Calculated properties

HSE gives tetragonal FeBaAsF in P4/nmm, #129 a calculated minimum vertical gap between the valence and conduction bands of 1.70 eV.